We ran r2SCAN + spin-orbit coupling + Boltzmann transport with a constant mean free path on antiperovskite Sc3PbB (r2SCAN-relaxed structure) (remark: the same calculation in r2SCAN missed its lab check; the mean Hall coefficient's sign depends on the scattering that is assumed) and found that its ordinary Hall coefficient R0 in the weak-field limit at 295 K (negative for electron-like carriers) is 4.96 ×10⁻¹⁰ m³/C.
We ran PBEsol + Boltzmann transport with a constant mean free path on tetragonal RbCu4S3 (#123) (r2SCAN-relaxed structure) (remark: the same calculation in r2SCAN missed its lab check; so anisotropic that a polycrystal's value can lie far from the mean) and found that its initial slope dρ_H/dB of the ordinary Hall resistivity for B ∥ a at 295 K (negative if electron-like) is 11.8 ×10⁻¹⁰ m³/C, its ordinary Hall resistivity per unit field ρH/B at 295 K for weak B along c (negative for electron-like conduction) is 6.99 ×10⁻¹⁰ m³/C and its direction-averaged ordinary low-field Hall coefficient RH at 295 K (negative for electrons) is 10.2 ×10⁻¹⁰ m³/C.